{"compound": "MgZn3TeS2Se", "space_group": "Amm2", "method": "r2SCAN", "average volume per atom [A^3/atom]": 23}
{"compound": "IrIn2", "space_group": "I4/mcm", "method": "HSE06", "remark": "without LO-TO splitting", "highest phonon wavenumber at q = 0 (without LO–TO splitting) [1/cm]": 208}
{"compound": "In7P2As5", "space_group": "R3m", "method": "LDA", "theoretical band-gap energy [eV]": 0.0}
{"compound": "SnAs2Se4", "space_group": "R-3m", "method": "HSE12", "theoretical lowest direct band-gap energy E_dir [eV]": 0.811}